PBE run on Mg4Cr3O13 in I-42m, #121 finished: formation energy from the elements = -2.12 eV/atom
r2SCAN+rVV10 run on Co2N in Pnnm, #58 finished: formation energy from the elements = 0.15 eV/atom
r2SCAN run on BaCdThO4 in Cmc21, #36 finished: formation energy from the elements = -2.83 eV/atom
r2SCAN run on LiMgRhCl6 in P2/m, #10 finished: formation energy from the elements = -1.57 eV/atom
PBE run on CuFeF6 in R-3, #148 finished: formation energy from the elements = -1.82 eV/atom
r2SCAN run on SrLaTiO4 in C2/m finished: formation energy from the elements = -3.38 eV/atom
r2SCAN run on Cs6In2Pb3Sn4 in P1, #1 finished: formation energy from the elements = -0.34 eV/atom
r2SCAN+D4 run on YCuSe2 in P21/c finished: formation energy from the elements = -1.43 eV/atom
r2SCAN+rVV10 run on AuIn2SnP3 in P3m1, #156 finished: formation energy from the elements = -0.16 eV/atom
PBE run on CsCuTe in Cmcm finished: formation energy from the elements = -0.54 eV/atom
r2SCAN run on ScMnNi4 in Cmmm, #65 finished: formation energy from the elements = -0.30 eV/atom
r2SCAN+U run on CrNbF6 in I4/m, #87 finished: formation energy from the elements = -3.05 eV/atom
r2SCAN+rVV10 run on cubic NO2 in Im-3 finished: formation energy from the elements = -0.23 eV/atom
r2SCAN run on VO2 in P-31m, #162 finished: formation energy from the elements = -2.59 eV/atom; vs experimental value: VO2 (P21/c): formation enthalpy = -716.1 kJ/mol (298 K)
r2SCAN run on Li4GdHg4 in I4/mmm, #139 finished: formation energy from the elements = -0.38 eV/atom
r2SCAN+rVV10 run on LiAs4O6Cl in R-3m, #166 finished: formation energy from the elements = -1.22 eV/atom
r2SCAN run on YPaPt2 in Pmmn, #59 finished: formation energy from the elements = -1.21 eV/atom
r2SCAN+rVV10 run on BaZnAl in Pnma, #62 finished: formation energy from the elements = -0.23 eV/atom
r2SCAN run on BaMgH4 in Cmcm finished: formation energy from the elements = -0.50 eV/atom
r2SCAN+U run on Co2V2O7 in Fdd2, #43 finished: formation energy from the elements = -1.99 eV/atom
PBE run on orthorhombic TbCoO3 finished: formation energy from the elements = -2.27 eV/atom
r2SCAN run on Li3TeS3Br in R3m finished: formation energy from the elements = -1.00 eV/atom
r2SCAN+U run on Mo2O5 in P21/m, #11 finished: formation energy from the elements = -1.93 eV/atom
r2SCAN+rVV10 run on BaBeSi in P63/mmc, #194 finished: formation energy from the elements = -0.24 eV/atom